| Compound | Space group | System | Method | Remark | Substitution energy [eV] |
|---|---|---|---|---|---|
| Ag2HgI4 | P-42m | Au substituting for Hg, 1 in 4 | MACE-MPA-0 (machine-learned potential) | - | 0.9 |
| InGaZnO4 | R3m | Nb substituting for In, 1 in 4 | WC | doubtful: it includes the strain energy of another functional's geometry | -0.9 |
| monoclinic BaSr2Zn | C2/m, #12 | In substituting for Zn, site fraction 1/8 | PBEsol | - | -0.6 |
| rhombohedral BaSrZnAl | R3m, #160 | La substituting for Sr, site fraction 1/7 | MS-B86bl | doubtful: it includes the strain energy of another functional's geometry | 0.0 |
| rhombohedral InAlTe3 | R3m, #160 | Ge substituting for Al, site fraction 1/7 | LDA | doubtful: it includes the strain energy of another functional's geometry | 0.9 |
| monoclinic AgZn2GaSe4 | Pm, #6 | Sn substituting for Ga, site fraction 1/4 | HSE06 | doubtful: it includes the strain energy of another functional's geometry | 1.3 |
| tetragonal LaCoIn5 | P4/mmm, #123 | Pd substituting for Co, site fraction 1/4 | HSE06 | doubtful: it includes the strain energy of another functional's geometry | -2.3 |
| cubic LaAuCu4 | F-43m, #216 | Cd substituting for Au, site fraction 1/4 | PBEsol | - | 0.5 |
| Mg2Zr3O8 | C2/m | V substituting for Zr (site 2 of 2), 1 in 6 | HSE06 | doubtful: it includes the strain energy of another functional's geometry | 2.9 |
| monoclinic Rh10GeAs4 | C2/m, #12 | Co substituting for Rh (site 4 of 5), site fraction 1/30 | MACE-MPA-0 (machine-learned potential) | - | 0.9 |
| InCr4CoSe8 | I-4m2 | Br substituting for Se (next to 3 Cr and 1 In), 1 in 16 | r²SCAN | doubtful: it includes the strain energy of another functional's geometry | 0.4 |
| LaPdGa5 | P4/mmm | Ce substituting for La, 1 in 4 | PBEsol | - | -0.1 |